the reaction CCO* → CO* + C* on Mo(111); rev-vdW-DF2 (remark: not checked against measurements); reaction energy for separately adsorbed reactants and products: 0.58 eV
beta-silicon carbide, As on the C site (As_{C}), net charge +1 e; HSE; diagonal element of the isotropic on-site force-constant matrix of As: 27.1 eV/Å²
underdense amorphous InGaZnO4 of density 5.53 g/cm³, In atom (bonded to 5 O and 1 H; to 5 O without the defect; 1.92 Å from the defect) at an O vacancy holding one H (charge +1; as H on metal; the missing O was bonded to 2 In and 1 Ga; nearest metals Ga at 2.0 Å, In at 2.1 Å, In at 2.7 Å, Ga at 3.0 Å and Zn at 3.3 Å); r²SCAN (remark: not checked against measurements; a learned potential made the glass; without the cell's charged background, about 0.2 eV higher per unit of positive charge; with the core hole its sign may differ); initial-state chemical shift of the In 1s binding energy from its mean in the defect-free film: 0.20 eV; initial-state In 1s core-level binding energy shift relative to the same atom in the defect-free structure: 0.50 eV
rock-salt magnesia, Sn on the Mg site (Sn_{Mg}), charge +2, defect conc. 1E20 cm-3, w/o free-carrier scattering; HSE06 (partly with r2SCAN force constants) + T-matrix and Boltzmann transport (remark: the same calculation in r2SCAN missed its lab check on dopants that give free carriers); mean phonon-defect scattering rate at 2 THz (mass perturbation only): 2.3 ns⁻¹; mean phonon-defect scattering rate at 3 THz (mass perturbation only): 29 ns⁻¹; mean phonon-defect scattering rate at 4 THz (mass perturbation only): 370 ns⁻¹; mean phonon-defect scattering rate at 6 THz (mass perturbation only): 70 ns⁻¹; mean phonon-defect scattering rate at 8 THz (mass perturbation only): 29 ns⁻¹; mean phonon-defect scattering rate at 12 THz (mass perturbation only): 21 ns⁻¹
CH3NH* decomposition to CH3* + NH* on an Si-terminated PtSi(011) slab with axes labelled so that b < a < c; harmonic transition-state theory on rev-vdW-DF2 (remark: this method missed its lab check on barriers); log10 k_f(200 °C) in s⁻¹: -15.2; log10 k_f(300 °C) in s⁻¹: -10.3; log10 k_f(400 °C) in s⁻¹: -6.9
silicon-I, substitutional S impurity complexed with a substitutional Te impurity (S_{Si}–Te_{Si}), charge 0, atom: Si with 1 S at 2.31 Å and 3 Si at 2.33 to 2.34 Å, 2.3 Å from the defect; HSE06 ΔSCF on r2SCAN geometries (remark: such values missed their lab check; one k-point can split like atoms by about 0.3 eV; the frozen core may make Si's shifts 10 to 20% too large; less sure, as charge may have moved towards the hole); Si 2p core-level shift relative to the perfect crystal: 0.16 eV
B3 aluminum antimonide, As on the Sb site (As_{Sb}), neutral point defects, number density 1·10²⁰ cm⁻³; r2SCAN + T-matrix and Boltzmann transport (remark: this method missed its lab check); lattice thermal conductivity reduction at 300 K: 39 %; additional thermal resistivity at 300 K: 10 m K/kW
atomic W adsorbed on W(110); rev-vdW-DF2 (remark: this method missed its lab check); formation energy referenced to solid W: 1.30 eV
polar orthorhombic (Pca21) HfO2 with Ce on 9.38% of the cation sites, stress-free, one quasi-random Hf29Ce3O64 cell; HSE (remark: not checked against measurements); average high-frequency dielectric constant ε_∞: 4.53
gas-phase dissociation AlEt3⁺ → AlEt2 + C2H5⁺; ωB97M-V//ωB97X-D3(BJ) (remark: not checked against measurements); E_diss at 0 K: 3.16 eV
m-hafnia, In on the Hf site (In_{Hf}), charge +1, spin 1, about C1 symmetry, nucleus: In with 7 O at 2.08 to 2.50 Å, part of the defect, 2.21 Å from the atom with the most spin; DD-PBE0 on HSE06 geometries (remark: a lower, rearranged state exists; the sign means little, as η is near 1); ¹¹⁵In nuclear quadrupole coupling constant: 124 MHz
β-Si3N4 (0001) facet functionalized with NH2 at 6.0/nm² and NH at 6.0/nm², C atom (in C13H17HfO; bonded to 3 H and C; one of 2 alike) of the adsorbed product of the step N-H* + Hf(MeCp)2Me(OMe) → N-Hf(MeCp)2(OMe)* + CH4, adsorption density 0.67 nm⁻²; r2SCAN ΔSCF on r2SCAN+rVV10 geometries (remark: not checked against measurements; the product may have lower forms); core-level C 1s binding-energy shift (relative to C bonded to 3 H and C in gaseous Hf(MeCp)2Me(OMe)): -0.71 eV; initial-state part of the C 1s shift (relative to C bonded to 3 H and C in gaseous Hf(MeCp)2Me(OMe)): 0.02 eV; final-state (screening) part of the C 1s shift (relative to C bonded to 3 H and C in gaseous Hf(MeCp)2Me(OMe)): -0.73 eV